Simulation summary

TaW in Pm-3m, (110) surface, 4.6 Å film / r2SCAN (remark: doubtful: it includes the strain energy of another functional's geometry) / surface energy 3.08 J m⁻²
rhombohedral ordered LiZnP0.5As0.5 in R3m, #160 / PBE / CBM effective mass 0.09 m_0